Formula; Space group; Case; Functional; Remark; Result
WPt5Zn4; No. 123; -; HSE03; -; calculated band gap 0.00 eV
Nb3Cr; No. 225; Nb_Cr[0], Nb-rich case, periodic cell with 32 atoms; DFT-HSE06; doubtful: it includes the strain energy of another functional's geometry; ΔE_f -0.05 eV